ZrSi$_{2}$ in Cmcm, no. 63, phosphorus interstitial, kick-out configuration with P on the Si site, in equilibrium with 1 bar P2, provided no compound precipitates by PBEsol on rescaled r2SCAN geometries (remark: not checked against measurements) → log10 of the solubility in P atoms per host atom (100 °C) -28.5, log10 of the solubility in P atoms per host atom (400 °C) -17.8, log10 of the solubility in P atoms per host atom (800 °C) -12.7
AlRh in Pm$\bar{3}$m, no. 221, phosphorus interstitial, at 1 bar P2, assuming no compound formation by RPBE on rescaled r2SCAN geometries (remark: not checked against measurements; the small cell strains the interstitial, raising its energy) → log10 of the solubility in P atoms per host atom (100 °C) -64.8, log10 of the solubility in P atoms per host atom (400 °C) -37.8, log10 of the solubility in P atoms per host atom (800 °C) -25.3